r2SCAN meta-GGA predicts that TaW2 in Cmmm has a ΔH<sub>f</sub> of -0.10 eV/atom.
DFT (PBEsol) predicts that TaRu<sub>3</sub>Ga<sub>2</sub> in P4/mmm (remark: without LO-TO splitting) has a top zone-centre optical mode of 256 cm⁻¹.
DFT-LDA predicts that SiGe<sub>3</sub>N<sub>4</sub>O<sub>2</sub> in P1 has an electron band mass of 0.38 m₀.
MS-B86bl gives WTa in Fd-3m a cell volume per atom of 16.6 Å³ per atom.
PET-MAD-S 1.6 (machine-learned potential) gives PbCl<sub>2</sub>F in I4/mmm a ΔH<sub>f</sub> of -1.40 eV/atom.
v2-sregTM predicts that Hf<sub>4</sub>ZnP in I422 has a calculated electronic band gap of 0.00 eV.
HSE06 hybrid DFT predicts that CuZn<sub>2</sub>Ge in P6<sub>3</sub>/mmc has a cell volume per atom of 15.6 Å³ per atom.
revTPSS gives LaAuCu<sub>2</sub> in R3m a DOS within ~0.2 eV of E<sub>F</sub> of 0.623 states/eV per atom and an average Fermi velocity of 4.393 10⁵ m/s.
vdW-DF3-opt2 gives GeTe2 in P-3m1 a cell volume per atom of 27.5 Å³ per atom.
DFT (PBEsol) gives SnGe in F-43m a DOS within ~0.2 eV of E<sub>F</sub> of 0.048 states/eV per atom.
r2SCAN+SOC gives RhPt<sub>2</sub>Zn in Cmmm (biaxially strained by -1.5% in the (001) plane) (remark: doubtful) an E<sub>strained</sub> − E<sub>unstrained</sub> of 9.136 meV/atom.
r2SCAN meta-GGA gives TiNiAg in I4mm a cell volume per atom of 14.5 Å³ per atom.
SCAN gives NbIrSn in F-43m a calculated electronic band gap of 0.90 eV.
r2SCAN+D3(BJ) predicts that ScSb<sub>3</sub>Se<sub>4</sub>Te<sub>2</sub> in Cm (remark: without LO-TO splitting) has a top zone-centre optical mode of 247 cm⁻¹.
AFQMC predicts that SrIn<sub>2</sub>Se<sub>4</sub> in I422 has a crystal binding energy relative to isolated atoms of 3.615 eV/atom.
DFT (PBEsol) predicts that BaSrCu4O4 in I-4m2 has an electron band mass of 0.36 m₀.
PET-MAD-S 1.6+D3(BJ) (machine-learned potential) predicts that Li<sub>3</sub>PS<sub>4</sub> in I-43m has a cell volume per atom of 17.1 Å³ per atom.
WC predicts that SrCaPd<sub>2</sub>Ga<sub>2</sub> in P-3m1 has a ΔH<sub>f</sub> of -0.68 eV/atom.
DFT (PBEsol) predicts that Sc<sub>3</sub>Ru<sub>2</sub>Si in P4/mmm (in the Sc<sub>3</sub>Ru<sub>2</sub>Ga lattice) has a DOS within ~0.2 eV of E<sub>F</sub> of 0.409 states/eV per atom, a polarization-averaged intraband plasma energy of 4.827 eV, a free-carrier plasma energy in the ab plane of 5.360 eV, a bare c-axis plasma frequency ω<sub>p</sub>,c of 3.526 eV, a mean ρ<sub>0</sub> × λ over crystal directions of 13.63 10⁻¹⁶ Ω m² and a ρλ perpendicular to the c-axis of 10.90 10⁻¹⁶ Ω m².
HSE06 hybrid DFT gives Mg<sub>2</sub>Al in P6<sub>3</sub>/mmc a DOS within ~0.2 eV of E<sub>F</sub> of 0.405 states/eV per atom.
PET-OMat-S (machine-learned potential) gives TiV in Imma an incompressibility of 129 GPa.
r2SCAN meta-GGA gives Hg<sub>2</sub>Cd<sub>3</sub>S<sub>4</sub>Se in R3m a mass per unit volume of 5.966 g/cm^3, a nearest-neighbor distance averaged over all atoms of 2.564 Å, a unit-cell edge length a of 4.208 Å, a unit-cell parameter c of 51.48 Å and a ⟨d<sub>NN</sub>⟩ (Cd site, 4-fold coordination) of 2.565 Å.
r2SCAN meta-GGA predicts that BaNiF6 in R-3m (+2% uniaxial strain along [1-100]) has a lowest zone-center optical phonon frequency (negative if imaginary) of -37.90 cm⁻¹, a mean clamped-ion dielectric constant of 2.862 and an orientationally averaged refractive index in the long-wavelength limit of 1.692.
DFT-LDA predicts that SrCaAuAl in Amm2 has a ΔH<sub>f</sub> of -0.51 eV/atom.